Computed values

La4NiAg in P21/m by r2SCAN (remark: metallic, and in good metals electrons carry most of the heat) -> bulk over shear modulus 2.36, longitudinal sound speed 2.81 km/s, transverse sound speed 1.46 km/s, mean sound speed 1.63 km/s, Debye temperature 156 K, minimum lattice thermal conductivity 0.33 W/(m K)